Simulation summary

At the HSE06 level, P on the Se site (PSe) (site 2 of 4) in Cd3SSe2 in #156 (8.33% P) (remark: doubtful) shows a computed maximum bandgap in the neighbourhood of the Fermi energy of 1.294 eV, a total spin moment ms of the cell of 0.000 Bohr magnetons and a maximum site-projected spin moment of 0.000 Bohr magnetons.
At the r2SCAN+rVV10 level, Mg on the Nb site (MgNb) in 2H-niobium disulphide (1 in 8) shows an a-axis lattice constant of 3.364 angstrom, a c lattice constant of 11.93 angstrom, an average bond length at the dopant site (6 nearest neighbors) of 2.555 angstrom and a change in average atomic volume of 0.671 %.
At the BEEF-vdW level, Pd on the Ir site (PdIr) (14-fold site) in Ir4Zr3 in #148 (1 in 16) shows a density of states within about 0.4 eV of the Fermi energy of 0.613 states/eV per atom.
According to HSE06, the (101) MoVTa4 surface in #123 (12.1 Å film) has a computed energy band gap of 0.00 eV.
According to HSE06, the (010) surface of AgCu9 in C2/m (5.4 Å film) has an E_vac − EF of 4.32 eV.
At the r2SCAN+D3(BJ)-ATM level, the (100) surface of ScPdCu in Cmcm (8.5 Å film) shows an E_vac − EF of 4.13 eV.
According to HSE06, the (110) CuIr8 surface in #139 (5.7 Å film) (remark: doubtful: it includes the strain energy of another functional's geometry) has a specific surface energy of 3.14 J/m^2.
At the PBEsol level, RbGeO6I in P312 shows a V/N of 15.7 Å³ per atom.
According to PBEsol, CuPtSc in #107 has a bulk modulus B of 144 GPa.
At the PBEsol level, the (100) surface of CrSnO4 in I-4m2 (5.7 Å film) shows a specific surface energy of 0.77 J/m^2.
At the PBEsol level, a film, in (10-10) orientation, of GaIrV (about 12 Å thick (on the ordered crystal's own axes), with Al for the outermost Ga) shows a density of states within about 0.2 eV of the Fermi energy of 0.800 states/eV per atom, a spin polarization near EF of 2.27 % and a maximum site-projected spin moment of 0.887 Bohr magnetons.
According to r2SCAN, a neutral Cr vacancy in Zr3Cr2N5 in C2/m (30-atom cell) has an average nearest-neighbor outward relaxation at the defect site of 0.156 angstrom and a maximum host-atom displacement of 0.202 angstrom.
According to HSE06, the (100) RuTaZr surface in #107 (11.1 Å film) has a computed energy band gap of 0.00 eV.
At the WC level, the (001) surface of Pb5SSe4 in I4/m (12.1 Å film) shows a computed energy band gap of 1.14 eV.
At the r2SCAN+rVV10 level, Mo2WZrS8 in #156 shows an a-axis lattice constant of 3.264 angstrom and a c lattice constant of 24.81 angstrom.
At the LDA level, Pb2Sn4TeSSe4 in Cmmm shows a computed energy band gap of 0.00 eV.
According to LDA, the (11-20) surface of KNaCu2Te2 in P-3m1 (4.4 Å film) has a computed energy band gap of 1.94 eV.
At the PBEsol+SOC level, Co6Ta2B in #225 shows a computed energy band gap of 0.00 eV.
According to PBEsol, In substituting for Mg in MgBeSn2P4 in I-4 (1 in 4) has a computed maximum bandgap in the neighbourhood of the Fermi energy of 0.953 eV and a computed ε(lowest unoccupied) − ε(highest occupied) of 0.000 eV.
According to r2SCAN, InAgMg2Se4 in #121 has a C33 of 59.67 GPa, a C44 of 22.57 GPa, a Poisson's ratio (Hill) of 0.360, a longitudinal sound speed in the polycrystalline material of 3.982 km s⁻¹, a vt (polycrystal) of 1.862 km s⁻¹ and a θD^el of 207.8 K.
According to PET-OMAD-S (machine-learned potential), a neutral B monovacancy (VB) (site 3 of 3) in AlB2P3 in #25 (48-atom cell, from the pure elements) has a formation enthalpy of 2.08 eV.
According to EV93, the (110) Cu2AgPt surface in #123 (5.9 Å film) (remark: doubtful) has a density of states within about 0.2 eV of the Fermi energy of 0.378 states/eV per atom.
At the PBEsol+DMFT level, Fe on the W site (FeW) in Al5W in #182 (1 in 6) shows a largest persistent d-electron local moment in the paramagnet of 0.370 Bohr magnetons and a largest equal-time local magnetic moment of any d shell of 1.785 Bohr magnetons.
At the r2SCAN level, neutral Ne in an interstitial position (Ne_{i}) in InZr6Hf in #187 (24-atom cell) shows a maximum host-atom displacement of 0.267 angstrom.